LDA on r²SCAN+rVV10 geometries run on isolated slab with 12 metal-atom layers built from bulk ferroelectric Pca21 Hf₀.₅Zr₀.₅O₂ in the (011) orientation, polar axis c, Hf and Zr in alternate planes, with 3 H2O taken up on each face and 1 × (H⁺ taken off on the positive face and H⁺ added on the negative face) per 37 Å² cell (remark: not checked against measurements) finished: surface energy (mean of both faces, relative to the crystal and free H2O at 0 K) = -0.5 J/m2, energy relative to the bulk monoclinic (P21/c) phase and free H2O at 0 K = -53.3 meV per cation, energy of the crystal that it was cut from relative to the bulk monoclinic (P21/c) phase = 43.3 meV per cation
PBEsol on r²SCAN+rVV10 geometries run on substrate-free ZrO₂ film 6 cation layers thick, cut parallel to the (001) plane of the monoclinic P21/c crystal, at -3% biaxial strain, bare (remark: not checked against measurements) finished: surface energy (mean of both faces, relative to the equally strained crystal) = 1.4 J/m2, energy relative to the bulk monoclinic (P21/c) phase without strain = 437.9 meV per cation, energy of the equally strained crystal that it was cut from relative to the bulk monoclinic (P21/c) phase without strain = 69.0 meV per cation, magnitude of the difference between its faces' vacuum levels = 0.00 eV
r²SCAN on r²SCAN+rVV10 geometries run on t-HfO₂ (100) slab in vacuum (P42/nmc, 5 cation layers), indexed on a 3.6 × 3.6 × 5.2 Å cell, bare (remark: not checked against measurements) finished: surface energy (mean of both faces) = 1.7 J/m2, energy relative to the bulk monoclinic (P21/c) phase = 941.8 meV per cation, energy of the crystal that it was cut from relative to the bulk monoclinic (P21/c) phase = 147.5 meV per cation, magnitude of the difference between its faces' vacuum levels = 0.00 eV